{"compound": "WTi2Se6", "space_group": "C2/m", "method": "r²SCAN+rVV10", "density [g cm⁻³]": 6.515, "average distance from each atom to its closest neighbor [Å]": 2.535, "a-axis lattice constant [Å]": 17.99, "cell parameter along the b axis [Å]": 3.456, "length of lattice vector c [Å]": 6.179, "∠(a, c) of the conventional cell [°]": 90.08}
{"compound": "InAlSb2", "space_group": "P-4m2", "method": "DFT (PBEsol)", "density [g cm⁻³]": 5.027, "average distance from each atom to its closest neighbor [Å]": 2.716, "a-axis lattice constant [Å]": 4.487, "length of lattice vector c [Å]": 6.323, "avg. NN distance at the Sb site (4 neighbors) [Å]": 2.746}
{"compound": "NaLiNb2O6", "space_group": "R3", "method": "DFT (PBE)", "density [g cm⁻³]": 4.191, "average distance from each atom to its closest neighbor [Å]": 1.971, "a-axis lattice constant [Å]": 5.323, "length of lattice vector c [Å]": 15.10, "avg. NN distance at the Na site (6 neighbors) [Å]": 2.392}
{"compound": "Hf2CSi", "space_group": "Pmmn", "method": "r2SCAN meta-GGA", "density [g cm⁻³]": 10.52, "average distance from each atom to its closest neighbor [Å]": 2.346, "a-axis lattice constant [Å]": 3.263, "cell parameter along the b axis [Å]": 5.110, "length of lattice vector c [Å]": 7.515, "avg. NN distance at the Hf site (6 neighbors) [Å]": 2.523}
{"compound": "W4S5Se3", "space_group": "P1", "method": "PBE+D3(BJ)", "density [g cm⁻³]": 8.536, "average distance from each atom to its closest neighbor [Å]": 2.437, "a-axis lattice constant [Å]": 5.547, "cell parameter along the b axis [Å]": 6.404, "length of lattice vector c [Å]": 7.189}
{"compound": "Zr3N2O3", "space_group": "Cmc21", "method": "DFT (PBEsol)", "density [g cm⁻³]": 5.128, "average distance from each atom to its closest neighbor [Å]": 2.071, "a-axis lattice constant [Å]": 3.952, "cell parameter along the b axis [Å]": 10.69, "length of lattice vector c [Å]": 10.72, "avg. NN distance at the Zr site (6 neighbors) [Å]": 2.155}
{"compound": "SnSi3O8", "space_group": "C2", "method": "DFT (PBE)", "density [g cm⁻³]": 2.796, "average distance from each atom to its closest neighbor [Å]": 1.657, "a-axis lattice constant [Å]": 7.332, "cell parameter along the b axis [Å]": 7.303, "length of lattice vector c [Å]": 7.342, "∠(a, c) of the conventional cell [°]": 90.44}
{"compound": "GaCu", "space_group": "P3m1", "method": "DFT (PBE)", "density [g cm⁻³]": 7.553, "average distance from each atom to its closest neighbor [Å]": 2.604, "a-axis lattice constant [Å]": 2.825, "length of lattice vector c [Å]": 12.71, "avg. NN distance at the Ga site (12 neighbors) [Å]": 2.787}
{"compound": "AlNbO4", "space_group": "P-42_1m", "method": "DFT (PBEsol)", "density [g cm⁻³]": 4.824, "average distance from each atom to its closest neighbor [Å]": 1.883, "a-axis lattice constant [Å]": 4.699, "length of lattice vector c [Å]": 5.733, "avg. NN distance at the Nb site (6 neighbors) [Å]": 1.975}
{"compound": "GaAlCO", "space_group": "P6_3mc", "method": "DFT (PBEsol)", "density [g cm⁻³]": 4.902, "average distance from each atom to its closest neighbor [Å]": 1.930, "a-axis lattice constant [Å]": 3.120, "length of lattice vector c [Å]": 10.02, "avg. NN distance at the Ga site (6 neighbors) [Å]": 2.153}
{"compound": "ZnAl2S4", "space_group": "Fd-3m", "system": "-0.8% uniaxial strain along [110]", "experiment": "unstrained ZnAl2S4 (spinel, Fd-3m): density = 3.306 g/cm³ (X-ray density)", "method": "DFT (PBE)", "density [g cm⁻³]": 3.213, "average distance from each atom to its closest neighbor [Å]": 2.370, "shortest Al nearest-neighbour distance [Å]": 2.422, "distance from aluminum to the furthest atom in its first coordination sphere [Å]": 2.435, "average Poisson strain [%]": 0.212}
{"compound": "Li3In", "space_group": "Fm-3m", "method": "DFT (PBE)", "density [g cm⁻³]": 3.071, "average distance from each atom to its closest neighbor [Å]": 2.877, "a-axis lattice constant [Å]": 6.644, "avg. NN distance at the In site (8 neighbors) [Å]": 2.877}